{"formula": "pristine (0001) facet of β-phase Si3N4", "case": "etch step *Si + *NH2 + HCl(g) → *Si-Cl + NH3(g) (HCl turning NH2 into NH3; once the site has reacted with 2 HCl), 1.50 nm² surface cell", "xc": "r2SCAN+rVV10", "remark": "the surface is metastable, as it has a lower form", "Hirshfeld partial charge on the reacting chlorine in the transition state [e]": 0.18, "Hirshfeld partial charge on the reacting hydrogen in the transition state [e]": 0.12, "vacuum-referenced energy of the slab's highest occupied state after reaction and desorption of any volatile product [eV]": -6.42, "E_LUMO − E_vac of the slab (after the step, any gaseous product desorbed) [eV]": -4.17, "dipole moment change Δμ_z per cell (z pointing out of the surface, after minus before the step, any volatile product removed) [e Å]": -0.28}